Calculated properties

When the reaction Sc(Me-amd)Cp2* → Sc(Me-amd)(Cp)* + (Cp)* on Al/Sc-terminated Al3Sc(111) precovered with 2.0 (Cp) per nm² (2.03 nm² cell, Me-amd: N,N'-dimethylacetamidinate) is calculated with RPBE//rev-vdW-DF2 (remark: the path may rise further; only an estimate, as no saddle converged; the reactant is unbound in this method, so this means little), the activation energy from the adsorbed reactant is 1.30 eV.
We ran optB88-vdW//rev-vdW-DF2 on the elementary step Mo((CH3)3CN)2(N(CH3)2)2(ads) → Mo((CH3)3CN)2(N(CH3)2)(ads) + N(CH3)2(ads) on CO-precovered Mo(110) (4.6 CO nm⁻²) (1.75 nm² cell) (remark: the same calculation in rev-vdW-DF2 missed its lab check on clean surfaces' barriers) and found that its activation energy from the adsorbed reactant is 0.65 eV and its E_TS(covered) − E_TS(clean), both relative to the gas phase is -0.34 eV.
We ran rev-vdW-DF2 on the reaction Ru(Me-amd)2(CO)2* → Ru(Me-amd)2(CO)* + CO* on Ru/Si-terminated CsCl-type RuSi(110) (Me-amd: N,N'-dimethylacetamidinate) (remark: this method missed its lab check; the barrier may be too low, as DFT didn't follow the whole path) and found that its activation energy from the adsorbed reactant is 0.02 eV and its transition-state energy relative to the gas-phase reactant is -1.27 eV.
When the surface reaction CH3CH_ads → CH3_ads + CH_ads over Ir(100) is calculated with r2SCAN+rVV10//rev-vdW-DF2 (remark: the same calculation in rev-vdW-DF2 missed its lab check), the activation energy from the adsorbed reactant is 1.16 eV.
We ran optB88-vdW//rev-vdW-DF2 on the reaction Rh(EtCp)(chd)* → Rh(chd)* + (EtCp)* on Rh(211) (chd: 1,3-cyclohexadiene) (remark: the same calculation in rev-vdW-DF2 missed its lab check; an adsorbate's ring lies on the surface, and has nearly left its metal; DFT didn't follow the whole path; the saddle is mainly another motion than the bond's breaking) and found that its activation energy from the adsorbed reactant is 0.09 eV.
We ran r2SCAN+rVV10//rev-vdW-DF2 on the splitting of surface-bound CH3CH into surface-bound CH3C and one hydrogen adatom on the nickel/silicon-terminated (010) face of NiSi (b the shortest axis, c the longest) (remark: the same calculation in rev-vdW-DF2 missed its lab check) and found that its activation energy from the adsorbed reactant is 0.89 eV.
When *MoI2 → *MoI + *I on Mo5Si3(110) (Si-terminated) is calculated with r2SCAN+rVV10//rev-vdW-DF2 (remark: the same calculation in rev-vdW-DF2 missed its lab check; the barrier may be too low, as DFT didn't follow the whole path), the activation energy from the adsorbed reactant is 1.58 eV.
When the reaction CuI* → Cu* + I* on Al-terminated θ-CuAl2(001) precovered with 3.4 CH3CH(CH2)CH3 per nm² (1.46 nm² cell) is calculated with rev-vdW-DF2 (remark: this method missed its lab check on clean surfaces' barriers; the surface itself rearranges; DFT didn't follow the whole path), the activation energy from the adsorbed reactant is 0.24 eV, the activation energy of the reverse reaction from the separately adsorbed products is 0.61 eV, the transition-state energy relative to the gas-phase reactant is -3.01 eV and the E_TS(covered) − E_TS(clean), both relative to the gas phase is -0.14 eV.
We ran optB88-vdW//rev-vdW-DF2 on the reaction Al(acac)(CH3)2* → Al(acac)(CH3)* + CH3* on Al-terminated Ni2Al3(10-11) (acac: acetylacetonate) (remark: the same calculation in rev-vdW-DF2 missed its lab check) and found that its activation energy from the adsorbed reactant is 0.44 eV and its transition-state energy relative to the gas-phase reactant is -2.43 eV.
We ran r2SCAN+rVV10//rev-vdW-DF2 on the reaction Hf(NH2)CpCl* → HfCpCl* + NH2* on Hf/N-terminated HfN(100) (remark: the same calculation in rev-vdW-DF2 missed its lab check) and found that its activation energy from the adsorbed reactant is 1.00 eV.
We ran r2SCAN+rVV10//rev-vdW-DF2 on the reaction SiH4* → SiH3* + H* on Si-terminated Mo3Si(110) precovered with 17.7 Si per nm² (1.35 nm² cell) (remark: the same calculation in rev-vdW-DF2 missed its lab check on clean surfaces' barriers; the saddle has no imaginary mode on a rigid slab; the search may have missed a lower arrangement of the layer) and found that its activation energy from the adsorbed reactant is 0.80 eV and its transition-state energy relative to the gas-phase reactant is 0.48 eV.
When the reaction Ni(CH3C(O)CHC(CH2)O)(acac)* → Ni(acac)* + CH3C(O)CHC(CH2)O* on Si-terminated NiSi2(111) (acac: acetylacetonate) is calculated with rev-vdW-DF2 (remark: this method missed its lab check; the barrier may be far too high, as the path may not begin at the reactant's lowest pose), the activation energy from the adsorbed reactant is 0.50 eV.
We ran optB88-vdW//rev-vdW-DF2 on the reaction MoH(Cp)* → MoH* + (Cp)* on Mo/Si-terminated tetragonal MoSi2(110) (remark: the same calculation in rev-vdW-DF2 missed its lab check; the saddle has no imaginary mode on a rigid slab) and found that its activation energy from the adsorbed reactant is 2.64 eV.
We ran optB88-vdW//rev-vdW-DF2 on *N(CH3)2 → *CH3NCH2 + *H on NiAl(100) (Al-terminated) (remark: the same calculation in rev-vdW-DF2 missed its lab check; the barrier may be too low, as DFT didn't follow the whole path) and found that its activation energy from the adsorbed reactant is 0.83 eV.
When the reaction Pt(CH2CHCH2)2* → Pt(CH2CHCH2)* + CH2CHCH2* on Si-terminated PtSi(011) (axes b < a < c) precovered with 5.7 I per nm² (1.58 nm² cell) is calculated with r2SCAN+rVV10//rev-vdW-DF2 (remark: the same calculation in rev-vdW-DF2 missed its lab check on clean surfaces' barriers; the surface itself rearranges; the layer rearranges into a higher form than its reference, and a lower one may exist; an adsorbed state may be short-lived), the activation energy from the adsorbed reactant is 0.28 eV.
When the surface dissociation step CH3CH2NHCH3* + * → CH3CHNHCH3* + H* on Co/Si-terminated CoSi2(110) is calculated with r2SCAN+rVV10//rev-vdW-DF2 (remark: the same calculation in rev-vdW-DF2 missed its lab check), the activation energy from the adsorbed reactant is 0.85 eV and the transition-state energy relative to the gas-phase reactant is -0.51 eV.
We ran optB88-vdW//rev-vdW-DF2 on the dissociation of adsorbed HCOOH into HCOO* and H* on Ru(10-15) bearing 1.2 2,3-dimethyl-1,3-butadiene per nm² (1.69 nm² cell, dmbd: 2,3-dimethylbutadiene) (remark: the same calculation in rev-vdW-DF2 missed its lab check on clean surfaces' barriers; an adsorbed state may be short-lived) and found that its activation energy from the adsorbed reactant is 0.44 eV.
We ran rev-vdW-DF2 on the reaction NiO(iPr-dad)* → Ni(iPr-dad)* + O* on Ni(111) (iPr-dad: 1,4-diisopropyl-1,4-diazabutadiene) (remark: this method missed its lab check; the saddle has no imaginary mode on a rigid slab) and found that its activation energy from the adsorbed reactant is 0.46 eV.
When the reaction Cu(CF2C(O)CHC(CF3)O)(cod)* → Cu(CF2C(O)CHC(CF3)O)* + cod* on Al/Cu-terminated η2-CuAl(001) (axes b < c < a) (cod: 1,5-cyclooctadiene) is calculated with optB88-vdW//rev-vdW-DF2 (remark: the same calculation in rev-vdW-DF2 missed its lab check; only an estimate, as no saddle converged), the activation energy from the adsorbed reactant is 0.94 eV.
When the surface reaction SiBrCl2(a) → SiCl2(a) + Br(a) on the Si termination of HfSi(210) (unit cell axes b < c < a) is calculated with r2SCAN+rVV10//rev-vdW-DF2 (remark: the same calculation in rev-vdW-DF2 missed its lab check), the activation energy from the adsorbed reactant is 0.08 eV.
We ran rev-vdW-DF2 on the reaction SiHN(CH3)2* → N(CH3)2* + SiH* on Si/Ti-terminated Ti5Si3(0001) (remark: this method missed its lab check; the program warned about an electronic state) and found that its activation energy from the adsorbed reactant is 0.99 eV.
We ran rev-vdW-DF2 on loss of N(CH3)2 from adsorbed Al(N(CH3)2)(CH3O), giving Al(CH3O)* + N(CH3)2* on Al-terminated D023-ZrAl3(110) (remark: this method missed its lab check) and found that its activation energy from the adsorbed reactant is 0.87 eV.
When the splitting of surface-bound HCHO into surface-bound CH2 and one oxygen adatom on the silicon/titanium-terminated (131) face of C54 TiSi2 (a-axis shortest, c-axis longest) is calculated with RPBE//rev-vdW-DF2, the activation energy from the adsorbed reactant is 0.86 eV and the transition-state energy relative to the gas-phase reactant is -0.80 eV.
When the reaction AlH(CH3)2* → AlH(CH3)* + CH3* on Al-terminated RuAl(100) precovered with 2.5 acac per nm² (1.61 nm² cell, acac: acetylacetonate) is calculated with rev-vdW-DF2 (remark: this method missed its lab check on clean surfaces' barriers; the layer rearranges into a higher form than its reference, and a lower one may exist), the activation energy from the adsorbed reactant is 1.14 eV, the activation energy of the reverse reaction from the separately adsorbed products is 1.98 eV and the transition-state energy relative to the gas-phase reactant is -0.38 eV.